Calculated properties

r2SCAN+rVV10 gives In2GaNpBr6 [R3] a total magnetic moment per atom of 0.40 μB/atom.
r2SCAN+rVV10 shifted to the HSE06 gap predicts that SbAsTe₃ [#62] has a zero-frequency electronic refractive index of 5.21, an ion-clamped dielectric constant of 27.1, a n(589 nm) of 5.37, a long-wavelength birefringence of 1.070, a birefringence at 589 nm of 0.931 and an energy at which direct absorption first reaches 1 per micrometre of 0.88 eV.
HSE gives Cs₂ReBrCl₅ [#107] a theoretical band gap of 3.02 eV.
r2SCAN+rVV10 gives K3Sc2TiTe6 [C2/m] a V/N of 31.4 Å³ per atom.
r²SCAN predicts that Ag₃NpSe₄ [#12] has a DOS-weighted average of E − EF over occupied Se 4p states of -2.99 eV.
r2SCAN+rVV10 predicts that Rb3Ca2I2Cl5 [I4/mmm] has a closest Ca–Cl contact distance of 2.67 angstrom, a closest Ca–I contact distance of 3.08 angstrom and a closest Rb–Cl contact distance of 3.59 angstrom.
r²SCAN gives LaZrIn₂ [#123] a hyperbolic bandwidth of 0.00 eV and an average interband ε₂ between 800 and 2500 nm of 32.
r²SCAN predicts that Ca₅Ag₂Sn₅ [#12] has a R(450 nm) of 52 %, a R(550 nm) of 49 %, a R(633 nm) of 45 % and a R(650 nm) of 43 %.